Calculated properties

compound	space group	functional	incompressibility [GPa]
CrErO4	I4122, #98	r²SCAN+U	148